1. Zr2In(100) surface [C2/m, No. 12], t_film = 11.5 Å: r2SCAN E_surf 1.43 J m⁻²
2. CoPtCu2(110) surface [P4mm, No. 99], t_film = 5.6 Å: r2SCAN E_surf 1.96 J m⁻²
3. ordered In0.5Ga0.5As(100) surface [P-4m2, No. 115], t_film = 14.5 Å: PET-MAD-S 1.6 (machine-learned potential) E_surf 0.60 J m⁻²
4. ordered Mg0.5Zn0.5Hf2(101) surface [P4/mmm, No. 123], t_film = 12.2 Å: vdW-DF-cx (remark: doubtful: it includes the strain energy of another functional's geometry) E_surf 2.14 J m⁻²
5. Nb5Te4(101) surface [I4/m, No. 87], t_film = 3.4 Å: LDA (remark: doubtful: it includes the strain energy of another functional's geometry) E_surf 1.36 J m⁻²
6. Cd3O2Cl2(001) surface [P21/c, No. 14], t_film = 11.9 Å: r2SCAN E_surf 0.69 J m⁻²
7. Cs2Rb2OAt2(100) surface [I4/mmm, No. 139], t_film = 11.3 Å: HSE06 E_surf 0.14 J m⁻²
8. Ta2Ni3 [P4/nmm], (110) surface, 8.9 Å film: optPBE-vdW (remark: doubtful: it includes the strain energy of another functional's geometry) E_surf 2.29 J m⁻²
9. CoAgCu5 [R3m], (11-20) surface, 6.5 Å film: r2SCAN E_surf 1.54 J m⁻²
10. ordered Ga0.2Al0.8N(100) surface [I-4, No. 82], t_film = 10.4 Å: HSE06 E_surf 4.29 J m⁻²
11. TaIrZn2(110) surface [F-43m, No. 216], t_film = 6.5 Å: PBEsol E_surf 2.03 J m⁻²
12. Ti2ZnN(001) surface [Cmcm, No. 63], t_film = 4.1 Å: MS-B86bl (remark: doubtful: it includes the strain energy of another functional's geometry) E_surf 1.65 J m⁻²
13. Ni3Ge(100) surface [Pmmn, No. 59], t_film = 8.1 Å: PET-OMat-S (machine-learned potential) E_surf 1.52 J m⁻²
14. Sc4PtNi3(11-20) surface [R-3m, No. 166], t_film = 6.7 Å: r2SCAN E_surf 1.44 J m⁻²
15. MnRhTe(110) surface [F-43m, No. 216], t_film = 4.3 Å: HSE06 (remark: doubtful: it includes the strain energy of another functional's geometry) E_surf 0.93 J m⁻²
16. V4MoMn5 [P4/mmm], (101) surface, 11.2 Å film: HSE06 (remark: doubtful: it includes the strain energy of another functional's geometry) E_surf 3.78 J m⁻²
17. ZnTiO3 [P-1], (010) surface, 9.7 Å film: HSE06 E_surf 0.61 J m⁻²
18. Y3Rh(100) surface [Pnma, No. 62], t_film = 7.1 Å: r2SCAN E_surf 1.25 J m⁻²
19. CaPd2Sn(10-10) surface [P63/mmc, No. 194], t_film = 3.9 Å: r2SCAN E_surf 1.24 J m⁻²
20. Cu3SbTe4(100) surface [I-42m, No. 121], t_film = 9.0 Å: HISS (remark: doubtful: it includes the strain energy of another functional's geometry) E_surf 0.54 J m⁻²
21. W6Ag(11-20) surface [R-3, No. 148], t_film = 11.9 Å: PBEsol E_surf 4.13 J m⁻²
22. ordered Cd0.8Zn0.2Te(010) surface [Cm, No. 8], t_film = 6.8 Å: PBEsol E_surf 0.29 J m⁻²
23. Na3LaCl6(11-20) surface [R-3, No. 148], t_film = 7.0 Å: r2SCAN E_surf 0.18 J m⁻²
24. Pd3Ag4 [Immm], (010) surface, 9.9 Å film: PET-MAD-S 1.6 (machine-learned potential) E_surf 1.33 J m⁻²